Calculated properties

Pt-substituted PtSi(011) (Si-terminated, one Si → Pt, site depth 5.1 Å), axes b < a < c by RPBE on rescaled rev-vdW-DF2 geometries (remark: the same calculation in rev-vdW-DF2 missed its lab check on pure metals) → Pt-for-Si substitution energy vs. solid platinum and silicon 1.08 eV